First-principles data

[DFT-r2SCAN] InGaZnO4 with an amorphous structure, Zn atom (bonded to 5 O; to 4 O without the defect; 3.09 Å from the defect) at interstitial H (charge -1; as a hydroxyl; nearest metals Ga at 2.5 Å, Ga at 2.5 Å, Ga at 2.8 Å, Ga at 2.9 Å and In at 3.0 Å) (remark: such values missed their lab check; a learned potential made the glass; metals trap two of the electrons, and in HSE06 such forms are almost never as stable as charge +1; includes a lasting rearrangement of the glass): electric quadrupole interaction constant C_Q(⁶⁷Zn) = 16.5 MHz, EFG asymmetry parameter η = 0.87
[DFT-HSE06] ferroelectric LiNbO3 (space group R3c), interstitial W (remark: a lower state may be missing; an unsure finite-size correction; the guest may have taken a host atom's site; this method missed its lab check on levels): PL FWHM (300 K, hole capture, initial charge +5) = 0.80 eV
[harmonic transition-state theory on optB88-vdW//rev-vdW-DF2] the reaction Ru(hfac)2* + O* → Ru(hfac)* + CF3C(O)2CHC(CF3)O* on Ru(0001), hfac: hexafluoroacetylacetonate (remark: the same calculation in rev-vdW-DF2 missed its lab check on barriers; close to its periodic image, so may depend on the cell's size; only an estimate, as no saddle converged): 200 °C forward rate constant per site at unit coverages, log10(k/s⁻¹) = -19.2, 300 °C forward rate constant per site at unit coverages, log10(k/s⁻¹) = -13.3, 400 °C forward rate constant per site at unit coverages, log10(k/s⁻¹) = -9.2, log10(k_rev/s⁻¹) at 300 °C, per site at unit coverages = 0.3
[transition-state theory on HSE06-D3(BJ)//r²SCAN+rVV10] hydroxylated monoclinic ZrO2(-111), with 4.5 bridging OH per nm², reaction O-H* + Hf(NO3)4 → O-Hf(NO3)3* + HNO3, 1.33 nm² cell, gas at 10 Pa (remark: r2SCAN+rVV10 missed its lab check on sticking probabilities; a higher saddle may lie on the way; a lower path may exist; includes a rearrangement of the surface; the adsorbed molecule has a nearly broken bond; the saddle may be that of another motion): log10 of the net turnover frequency in s⁻¹ at 150 °C, neglecting competing reactions = -11.0, log10 of the net turnover frequency in s⁻¹ at 250 °C, neglecting competing reactions = -5.3, log10 of the net turnover frequency in s⁻¹ at 350 °C, neglecting competing reactions = -1.6, log10 of the net turnover frequency in s⁻¹ at 450 °C, neglecting competing reactions = 0.7
[HSE06 ΔSCF on r²SCAN+rVV10 geometries] amorphous HfO2 bearing 6.7 OH groups per square nanometer, surface Hf atom (bonded to 6 O, and to N of the adsorbate; 3.3 Å below the adsorbate-free surface's top heavy atom) beside intact adsorbed N2H4, areal coverage of 0.84 per square nanometer (remark: its lab check passed, but had no case like this; one small patch, and a learned potential made the glass; its calibration, in a metal, may not carry over; less sure for a transition metal in a compound): Hf 4f7/2 core ionization energy (relative to the vacuum level of the surface with no adsorbate, calibrated using one experimental peak) = 20.79 eV
[PBE0-D3(BJ)//ωB97X-D3(BJ)] dissociative electron capture by gaseous CoOF2 to give CoOF + F⁻ (remark: not checked against measurements): thermochemical threshold E_th(0 K) = -0.63 eV
[HSE06-D3(BJ)//r²SCAN+rVV10] β-Ga2O3(010) slab with a fluorinated surface holding 11.6 F per nm², reaction Ga* + 3 F* + pyridine(g) → Ga vacancy + GaF3(py)(g) (py = pyridine) at a top Ga atom (originally bonded to 3 F and 2 O), surface area of 1.37 nm² per cell (remark: not checked against measurements; the surface is metastable, as it has a lower form): net reaction energy per atom removed = 2.58 eV
[ωB97X-D3(BJ)] gaseous RuO2Br2⁻, doublet, anion of: dibromodioxoruthenium: Hirshfeld spin density on each bromine atom = -0.02
[HSE06 (partly with r²SCAN force constants) + T-matrix and Boltzmann transport] wurtzite AlN (space group P63mc), interstitial Mg, charge +2, no free-carrier scattering, 1e20 defects/cm³, averaged over directions (remark: the same calculation in r2SCAN missed its lab check on dopants that give free carriers; the defect's scattering is probably a little low): phonon thermal conductivity at 300 K with mean free paths limited to 20 nm by boundary scattering = 26.1 W m⁻¹ K⁻¹, phonon thermal conductivity at 300 K with mean free paths limited to 100 nm by boundary scattering = 54.0 W m⁻¹ K⁻¹, phonon thermal conductivity at 300 K with mean free paths limited to 1000 nm by boundary scattering = 105 W m⁻¹ K⁻¹
[DFT-PBEsol] charge-compensated Mg-doped tetragonal ZrO2 (P42/nmc) with Mg on 6.25% of cation sites and vacancies on 3.12% of O sites, ε_xx = ε_yy = -2% referred to the polar phase's (001) plane, this phase's own lowest-energy orientation, one SQS realization, Zr30Mg2O62 (remark: not checked against measurements): smallest pseudocubic lattice constant = 4.955 angstrom, intermediate pseudocubic lattice parameter = 5.123 angstrom, longest pseudocubic lattice parameter = 5.163 angstrom
[DFT-r2SCAN] non-crystalline In–Ga–Zn oxide with [In]:[Ga]:[Zn] = 3:1:2, O atom (bonded to 3 In; 2.80 Å from the defect) at an O vacancy (charge 0; the missing O was bonded to 1 In, 1 Ga and 2 Zn; nearest metals Ga at 1.8 Å, Zn at 1.9 Å, Zn at 2.4 Å, In at 2.5 Å and In at 3.4 Å) (remark: such values missed their lab check; a learned potential made the glass): oxygen-17 quadrupolar coupling C_Q = -4.97 MHz, EFG asymmetry parameter η = 0.70
[HSE06 on r²SCAN+rVV10 geometries] wurtzite AlN doped with Sc (16.7% of all cation sites), with the dopants filling adjacent c-planes in sequence, zero stress, Al40Sc8N48 supercell, homogeneous polarization switching via the layered hexagonal phase: calculated energy gap (at the transition state) = 4.02 eV
[scalar-relativistic CCSD(T)] an isolated pair of neutral Na and As atoms, lowest electronic state found, relative to the separate atoms (remark: not checked against measurements): pair potential V(r) at r = 1.1 Å = 38.12 eV, pair potential V(r) at r = 1.2 Å = 25.75 eV, pair potential V(r) at r = 1.3 Å = 17.92 eV, pair potential V(r) at r = 1.4 Å = 12.75 eV, pair potential V(r) at r = 1.5 Å = 9.211 eV, pair potential V(r) at r = 1.6 Å = 6.719 eV
[HISS] a-ZrO2/a-Al2O3 interface with a nearby oxygen vacancy, a-Al2O3 side, 1.1 Å from interface 2, local coordination 2 Al + 1 Zr (remark: one site in one model; shallow levels aren't counted; a lower structure may be missing): preferred charge state for a Fermi level at the valence band top of amorphous ZrO2 = 2 e, stable charge state at the CBM of amorphous ZrO2 = 0.00 e
[r²SCAN+rVV10] layered hexagonal phase of GaN containing magnesium at 4.17% and niobium at 2.08% of the cation sites, constrained to stay flat, zero external stress, random alloy modelled by one Ga45Mg2NbN48 SQS: average Bader charge of Ga = 1.70 e, average Bader charge of Mg = 1.71 e, average Bader charge of Nb = 2.40 e, average Bader charge of N = -1.72 e
[ωB97X-D3(BJ)] gas-phase silylation RuCp2 + SiH4 → Ru(SiH3)Cp + CpH: distance between the newly bonded Ru and Si atoms in the first product = 2.40 angstrom, Ru–Si Mayer bond order in the first product (new bond) = 0.94, Hirshfeld atomic charge of ruthenium in product 1 = 0.32 e, new H–C bond length in the second product = 1.11 angstrom, BO_Mayer(H–C) of the new bond in product 2 = 0.92
[HSE06-D3(BJ)//r²SCAN+rVV10] chlorine-passivated Si0.5Ge0.5(100)-(2×1) surface with a single Cl on every dimer atom, reaction Cl* + GeH4 → H* + GeH3Cl, A = 1.22 nm² per cell (remark: r2SCAN+rVV10 missed its lab check on barriers; one random arrangement of the alloy): E_a from the adsorbed state = 1.35 eV, ΔE‡ relative to the separated reactants = 1.16 eV
[r²SCAN with spin–orbit coupling + Boltzmann transport with a constant mean free path] LuRh3C (space group Pm-3m, cubic), DFT-r2SCAN optimised crystal structure (remark: not checked against measurements): transverse Lorentz-force magnetoresistance Δρ/ρ (mean over three axes, B × MFP = 100 T nm) = 1.3 %, transverse Lorentz-force magnetoresistance Δρ/ρ (mean over three axes, B × MFP = 1000 T nm) = 75 %, orbital Δρ/ρ (B ∥ I, three-axis average, Bℓ = 100 T nm) = 0.12 %, orbital Δρ/ρ (B ∥ I, three-axis average, Bℓ = 1000 T nm) = 1.3 %
[RPBE ΔSCF on r²SCAN+rVV10 geometries] pristine CoSi2(111) terminated by a complete Si–Co–Si triple layer, Ge atom (in Cl3Ge; bonded to 3 Cl, and to Co of the surface) of reacted GeCl4 (split into Cl3Ge (on Co and Si) and Cl (on Co and Si)), areal coverage of 0.91 per square nanometer (remark: its lab check passed, but had no case like this; a 3p hole stands in for the 3d one; other products may be lower): Ge 3d5/2 BE (vs. E_F, one-point calibration to experiment) = 30.57 eV
[optB86b-vdW on r²SCAN geometries] MoSi2 (molybdenum disilicide) (space group I4/mmm, tetragonal), sodium dopant on a silicon site (remark: not checked against measurements; may not be converged with the cell's size): solution energy of Na relative to bulk Na and bulk Si = 3.18 eV
[r²SCAN+rVV10] P21/c ZrO2 co-doped with 12.5% Y and 6.25% Ti on the cation sublattice, charge-compensated by vacancies on 3.12% of O sites, zero external stress, random alloy modelled by one Zr26Y4Ti2O62 SQS (remark: not checked against measurements): mean optical dielectric constant = 4.79
[LAK on r²SCAN geometries] amorphous In-Zn oxide (In:Zn = 1:5), Zn atom (bonded to 4 O; to 5 O without the defect; 3.83 Å from the defect) at an O vacancy holding one H (charge +1; as H on metal; the missing O was bonded to 1 In and 4 Zn; nearest metals Zn at 1.8 Å, Zn at 2.2 Å, In at 2.2 Å, Zn at 2.6 Å and Zn at 2.7 Å) (remark: such values missed their lab check; a learned potential made the glass): electric quadrupole interaction constant C_Q(⁶⁷Zn) = -18.7 MHz
[rev-vdW-DF2] surface step CH3NCH* + O* → CH3NC* + OH* on the (111) face of copper (remark: not checked against measurements): reaction energy relative to isolated adsorbed species, without coadsorbate interactions = -0.49 eV
[DFT-PBEsol] surface Ti vacancy on Si/Ti-terminated TiSi(101) (FeB structure), unreconstructed, termination with the lowest surface energy (remark: the same calculation in r2SCAN missed its lab check on pure metals' adatoms; a lower path may exist): migration barrier along [010] = 1.90 eV, activation energy Q for [010] diffusion, formation plus migration, at exact stoichiometry and 300 °C = 2.94 eV